DFT results

With DD-r2SCAN, we obtain for a N-on-O substitution in cubic In2O3 (N↑ − N↓ equivalent to 1 μB at q = 0 and 0 μB at q = -1) (remark: the host also self-traps holes; such values missed their lab check) a PL band width W(0 K) for hole capture by the -1 state of 0.45 eV.
Calculations on Hf on Al's site next to interstitial H in alpha-Al2O3 (space group R-3c) (net spin 0 μB at charge +2 and 1 μB at charge +1, in a metastable form at charge +1) with HISS (remark: one charge is never the lowest (negative U); the pair isn't bound at some charges; such values missed their lab check) yield a PL FWHM (0 K, electron capture, initial charge +2) of 0.74 eV and a PL band width W(0 K) for hole capture by the +1 state of 0.72 eV.
Calculations on a Cr-on-La substitution in hexagonal La2O3 (N↑ − N↓ equivalent to 5 μB at q = -2 and 4 μB at q = -3) with r2SCAN (remark: one charge is never the lowest (negative U); the spin is unsure; it has rearranged away from the named sites; one vibration describes it poorly; the host also self-traps holes; such values missed their lab check) yield a PL band width W(0 K) for hole capture by the -3 state of 0.35 eV.
Calculations on a Mo-on-Ti substitution in tetragonal SrTiO3 (N↑ − N↓ equivalent to 1 μB at q = +1 and 2 μB at q = 0) with HISS (remark: depends on the cell's size; may include a distortion of the host itself; such values missed their lab check) yield a PL band width W(0 K) for hole capture by the 0 state of 0.55 eV.
With HISS, we obtain for Ni on Y's site in cubic Y2O3 (space group Ia-3) (on the Y site with 6 O neighbours at a mean 2.28 Å, net spin 1 μB at charge +2 and 0 μB at charge +1, in a metastable form at charge +2) (remark: the same atoms are lower as another defect; such values missed their lab check) a PL FWHM (0 K, electron capture, initial charge +2) of 0.53 eV.
With r2SCAN, we obtain for a pair made of a Ga-on-Si substitution and a Si-site vacancy in 4H-SiC (space group #186) (hk configuration on Si sites, total magnetic moment 3 μ_B for q = -2 and 2 μ_B for q = -3) (remark: the spin is unsure; the pair isn't bound at some charges; such values missed their lab check) a PL band width W(0 K) for hole capture by the -3 state of 0.37 eV.
With r2SCAN, we obtain for vanadium (V, which isn't a vacancy) on Al's site in rhombohedral LaAlO3 (space group R-3c) (net spin 1 μB at charge +1 and 2 μB at charge 0) (remark: such values missed their lab check) a PL band width W(0 K) for hole capture by the 0 state of 0.46 eV.
With HSE06, we obtain for a pair made of a substitutional Sn atom and a lattice vacancy in diamond (C) (N↑ − N↓ equivalent to 1 μB at q = -1 and 0 μB at q = -2) (remark: such values missed their lab check) a PL FWHM (0 K, electron capture, initial charge -1) of 0.15 eV and a PL band width W(0 K) for hole capture by the -2 state of 0.15 eV.